Calculated properties

GGA-PBEsol gives the Ti4CN (100) surface in Cmmm (film thickness 7.1 Å) (remark: doubtful: it includes the strain energy of another functional's geometry) a surface energy σ of 2.96 J m⁻².